Compound & Space group & System & Method & Remark & Defect formation energy [eV] \\
\hline
Pd₅Si & Cmcm & neutral Pd vacancy (VPd) (next to 2 Si), 36-atom cell, Pd-rich & r²SCAN & - & 1.71 \\
Si₃C & Cmcm & neutral O at an interstitial site (Oᵢ), 32-atom cell, C-rich & MACE-MPA-0 (machine-learned potential) & doubtful: it relaxed to a cell whose proportions differ from the given one's by over 8% & -2.74 \\
Hf₃Ta₂Ge₃ & P6₃/mcm & neutral Hf vacancy (VHf), 32-atom cell, from the pure elements & GGA-PBEsol & - & 2.76 \\
HfPd₅Cu₂ & C2/m & neutral Pd-on-Cu antisite defect (PdCu), 32-atom cell, from the pure elements & HSE06 & doubtful: it includes the strain energy of another functional's geometry & 0.27 \\
Ti₂NbMo₅ & I4/mmm & neutral Mo vacancy (VMo) (next to 2 Mo, 2 Nb and 4 Ti), 32-atom cell, from the pure elements & r²SCAN & - & 2.76 \\
NaAlP₂S₆ & Fdd2 & neutral Li at an interstitial site (Liᵢ), 40-atom cell, from the pure elements & r2SCAN+D3(BJ)-ATM & - & -0.32 \\
CaIr₂Sn₂ & P4/nmm & neutral Ir vacancy (VIr) (4-fold site), 30-atom cell, from the pure elements & HSE06 & doubtful: it includes the strain energy of another functional's geometry & 0.89 \\
Ca2LaAlN & P4/mmm & neutral Al vacancy, 30-atom cell, from the pure elements & HSE06 & doubtful: it includes the strain energy of another functional's geometry & 0.69 \\